We ran TM on AgPdAl3 (space group P3m1) (remark: doubtful: it includes the strain energy of another functional's geometry) and found that its energy of mixing from Ag2Al3 and Pd2Al3 in the P-3m1 structure is -39.82 meV/atom.